{"formula": "FeNi4", "sg": "I4/m", "xc": "r2SCAN", "volume per atom [Å³/atom]": 10.8}
{"formula": "LuWO4", "sg": "P2/c", "xc": "r2SCAN+U+rVV10", "net spin moment [Bohr magnetons per atom]": 0.00}
{"formula": "Sn3Te2S (10-12) surface", "sg": "P-3m1", "xc": "r2SCAN+rVV10", "ionization potential (IP) [eV]": 4.14}
{"formula": "olivine-type CaMnGeO4", "xc": "r2SCAN+U", "calculated smallest direct gap [eV]": 2.46}
{"formula": "Na6Ti2O7", "sg": "P2/c", "xc": "r2SCAN", "net spin moment [Bohr magnetons per atom]": 0.00}
{"formula": "monoclinic yttrium oxyhydroxide", "xc": "r2SCAN+rVV10", "shear modulus [GPa]": 61, "Young's modulus [GPa]": 157}
{"formula": "YMn2Ge2", "sg": "I4/mmm", "xc": "r2SCAN", "D_calc [g/cm³]": 6.30, "energy of cohesion [eV/atom]": 4.26, "observed": "density = 6.63 g/cm³ (ThCr2Si2 type, powder, 293 K, from lattice constants, neutron diffraction)"}
{"formula": "BaCaVO(PO4)2", "sg": "P21/c", "xc": "r2SCAN+U", "E_form [eV/atom]": -2.99}
{"formula": "Lu6Ni2Sn", "sg": "Immm", "xc": "r2SCAN", "E_form [eV/atom]": -0.42}
{"formula": "ScAu2In", "sg": "Fm-3m", "xc": "r2SCAN", "E_form [eV/atom]": -0.69}
{"formula": "Mg2Al2Te2S3", "sg": "P-3m1", "xc": "r2SCAN+rVV10", "volume per atom [Å³/atom]": 24.0}
{"formula": "triclinic nickel metavanadate", "xc": "PBEsol+DMFT at 600 K, paramagnetic", "maximum instantaneous local moment along a single axis (DMFT) [Bohr magnetons]": 1.87, "largest screened local moment along one axis from paramagnetic DMFT [Bohr magnetons]": 1.81, "DMFT band gap in the paramagnetic phase [eV]": 2.45}
{"formula": "MgCdSe2", "sg": "Pmn21", "xc": "HSE06, with r2SCAN's spin-orbit correction", "calculated absorber band gap in the cell [eV]": 2.33}
{"formula": "Na2Ti3Cl8", "sg": "R3m", "xc": "r2SCAN+rVV10", "B_0 [GPa]": 31}
{"formula": "NaRhTe2", "sg": "P-3m1", "xc": "r2SCAN", "D_calc [g/cm³]": 6.30, "E_compound − E_competing phases [meV/atom]": -3, "energy of cohesion [eV/atom]": 3.46}
{"formula": "LaGaTe2", "sg": "P21/m", "xc": "a photovoltaic cell's simulation (drift-diffusion, with HSE06's gap and AMSET on r2SCAN's bands)", "optical-to-electrical conversion efficiency under 405 nm laser irradiation [%]": 29.1, "J–V curve fill factor at a laser wavelength of 405 nm [%]": 84, "zero-bias spectral responsivity (SR) at a laser wavelength of 405 nm [mA/W]": 327, "open-circuit photovoltage under laser excitation at 405 nm [V]": 1.06}
{"formula": "SrGa2Ge2O8", "sg": "P21/c", "xc": "r2SCAN+rVV10", "shear modulus [GPa]": 28, "Young's modulus [GPa]": 74}
{"formula": "strontium hafnate (SrHfO3)", "sg": "Pnma", "xc": "G0W0@r2SCAN, before the exciton", "calculated fundamental gap from G0W0 without electron–hole interaction [eV]": 6.54}
{"formula": "dicalcium aluminate (Ca2Al2O5)", "sg": "Ima2", "xc": "HSE06", "calculated band gap [eV]": 5.31}
{"formula": "InGeTe", "sg": "R-3m", "xc": "r2SCAN+rVV10", "D_calc [g/cm³]": 5.61, "E_compound − E_competing phases [meV/atom]": 38, "energy of cohesion [eV/atom]": 3.32, "density of states at the Fermi level [per eV per atom]": 0.01}
{"formula": "LiSrP", "sg": "P63/mmc", "xc": "r2SCAN", "net spin moment [Bohr magnetons per atom]": 0.00}
{"formula": "Li6CuGa2 (11-20) surface", "sg": "R-3m", "xc": "r2SCAN", "surface energy per unit area [J m-2]": 0.77}
{"formula": "calcium diazenide (CaN2)", "sg": "I4/mmm", "xc": "r2SCAN", "highest magnetic moment on any atom [Bohr magnetons]": 0.26, "saturation magnetization [T]": 0.00, "magnitude of the spin polarization at the Fermi level [%]": 0.00, "E(lowest non-FM order) − E(FM) [meV per magnetic atom]": -45}
{"formula": "Zn4MnSe5", "sg": "Cm", "case": "(010) surface", "xc": "r2SCAN", "ionization potential (IP) [eV]": 5.88}